Calculated properties

compound	case	functional	remark	result	expt.
Cu(001) on InTaO4(010) (wolframite structure)	-	r²SCAN+rVV10 with HSE06 band edges	-	electron barrier 1.87 eV	-
arsenene/SnSe2 vdW heterojunction	-	r²SCAN+rVV10 with HSE06 band edges	-	electron barrier from the lower sheet into the upper 1.477 eV	-
MgO (100) with an Ir3Si4 (100) overlayer	-	r²SCAN+rVV10	-	shortest distance across 1.81 Å; interface dipole 2.93 eV	-
InAs/InP0.5Sb0.5 on InAs(001)	-	HSE06+SOC	-	electron barrier from the first layer into the second 0.497 eV; hole barrier from the first layer into the second -0.319 eV; calculated first layer's gap 0.300 eV; calculated second layer's gap 0.478 eV	-
LiNbO3 (11-20) with a monoclinic ZrO2 (110) overlayer	-	r²SCAN+rVV10	-	work of separation 2.11 J/m²; shortest distance across 1.93 Å; interface dipole -0.91 eV	-
InGaAs2 (100) [zincblende (110)]/GaAs (110) heterojunction	-	r²SCAN+rVV10 with HSE06 band edges	not checked against measurements	valence offset (film less substrate) 0.14 eV; conduction offset (film less substrate) -0.61 eV	-
Lu2O3 (110) with a LiZn (110) overlayer	-	r²SCAN+rVV10	this method failed a lab check: work of separation	work of separation 1.28 J/m²	-
Ge (110)/NbH2 interface	-	r²SCAN with HSE06 band edges	this method failed its lab check	electron barrier 0.52 eV; hole barrier 0.13 eV	-
AuIn2 on AlN(000-1)	-	DFT (r2SCAN)	-	interface energy 2.12 J/m²	-
HgMgTe (25% Hg)/Hg0.6875Cd0.3125S0.0625Te0.9375 interface grown on CdTe(001)	-	HSE06+SOC	-	electron barrier from the first layer into the second -1.110 eV; hole barrier from the first layer into the second -0.630 eV; calculated first layer's gap 1.799 eV; calculated second layer's gap 0.058 eV	-
MgGeN2 (010) with a ScPd3 (110) overlayer	-	r²SCAN+rVV10	this method failed a lab check: work of separation	work of separation 2.38 J/m²	-
WSi2N4/PtS2 vdW heterojunction	-	r²SCAN+rVV10 with HSE06 band edges	this method failed a lab check: barrier for holes	hole barrier from the lower sheet into the upper -1.196 eV	-
crystalline NbN on top of a-HfSiO4, with 2 interfacial O atoms per nm²	-	DFT (r2SCAN)	a learned potential made the glass; this method failed its lab check	effective work function 4.750 eV	-
Ge (100)/Hf4CuSi4 interface	-	DFT (r2SCAN)	-	interface energy 0.91 J/m²	-
HfC (100)/ScN (100) interface	-	r²SCAN+rVV10 with HSE06 band edges	this method failed a lab check: a barrier's change between two metals on one substrate	electron barrier 0.13 eV; hole barrier 0.80 eV	-
Si (110)/TiS interface	-	DFT (r2SCAN)	-	interface energy 1.41 J/m²	-
Bi2Al4O9 (010) with a LuNbO4 (110) overlayer	-	r²SCAN+rVV10	-	work of separation 0.78 J/m²; shortest distance across 2.24 Å; interface dipole -0.17 eV	-
ZnO (0001)/Ni2P interface	-	DFT (r2SCAN)	-	interface energy 1.09 J/m²	-
Pm-3m YZn(110) on Fd-3m La2Zr2O7(110)	-	r²SCAN+rVV10	-	shortest distance across 2.12 Å; interface dipole 1.37 eV	-
a-Zr0.9Al0.1O1.95/3C-SiC	-	DFT (r2SCAN)	a learned potential made the glass; this method failed its lab check	insulator density 5.057 g/cm³; insulator's optical permittivity 4.309	-
6H-SiC (000-1)/Ag3Sb interface	-	r²SCAN with HSE06 band edges	this method failed its lab check	electron barrier 2.56 eV; hole barrier 0.35 eV	-
NaTmS2 (0001) with an As2Te3 (100) overlayer	-	r²SCAN+rVV10	-	work of separation 0.26 J/m²; shortest distance across 3.12 Å; interface dipole 1.21 eV	-
Pb (110)/GaTe (20-1) interface	-	r²SCAN+rVV10 with HSE06 band edges	this method failed a lab check: a barrier's change between two metals on one substrate	electron barrier 0.56 eV; hole barrier 1.09 eV	-
bismuth replacing silicon at the interface between type-A CoSi2(111) and Si(111)	1.95×10¹⁴ atoms/cm²	hybrid DFT (HSE06)	the contact is strongly strained; an idealized interface; the same calculation in r2SCAN failed its lab check	segregation energy (from the interior of Si) -0.56 eV; segregation energy (from the interior of CoSi2) -1.42 eV; partition energy (inside CoSi2 less inside Si) 0.85 eV	-
Ge (100)/ScRu interface	-	DFT (r2SCAN)	-	interface energy -0.27 J/m²	-
P-3m1 CaO2H2(0001) on C2/m BaBiO3(20-1)	-	r²SCAN+rVV10 with HSE06 band edges	-	valence offset (film less substrate) -3.04 eV; conduction offset (film less substrate) 2.52 eV	-
LaSeF (0001)/K2Se3 (110) heterojunction	-	r²SCAN+rVV10 with HSE06 band edges	-	valence offset (film less substrate) -0.10 eV; conduction offset (film less substrate) 0.86 eV	-
Cu (111)/wurtzite-type GaN (10−10)	-	r²SCAN+rVV10 with HSE06 band edges	-	electron barrier 1.51 eV	Cu on GaN: Schottky barrier for electrons = 1.15 eV (film, 5e+17 carriers per cm³, 298 K, n-type, I-V)
ML PdSe2 in contact with Ag (111)	-	r²SCAN+rVV10 with HSE06 band edges	this method failed a lab check: a barrier's change between two contacts, against spectra	electron barrier 0.755 eV; hole barrier 1.49 eV	-
ScNi2Ga on AlN(0001)	-	r²SCAN with HSE06 band edges	this method failed its lab check	electron barrier 2.73 eV; hole barrier 2.88 eV	-
YB2 on AlN(10-10)	-	DFT (r2SCAN)	-	interface energy 2.04 J/m²	-
MoSSe/MoSeTe vdW heterojunction	-	r²SCAN+rVV10	-	binding energy 17.57 meV/Å²; spacing 3.773 Å; interface dipole 0.072 eV	-